Computed values

gaseous Mo(PhEt)(CO)3, name: tricarbonyl(ethylbenzene)molybdenum | ωB97X-D3(BJ) | shortest Mo–C bond length (central atom to ligand) 1.983 Å | longest center-to-ligand Mo–C distance 2.341 Å | C–Mo–C angle 88 deg | smallest C-Mo-PhEt angle 126 degrees | largest C-Mo-PhEt angle 127 degrees